Computed values

Crystal & Symmetry & Case & Functional & Ionization energy [eV] \\
\hline
monoclinic AgCuF$_{4}$ & No. 14 & free-standing 2D crystal, layer number N = 1 & PBE+D3 & 7.48 \\
monoclinic AlNbN$_{2}$Br$_{2}$ & No. 6 & free-standing 2D crystal, layer number N = 1 & PBE+D3(BJ) & 5.50 \\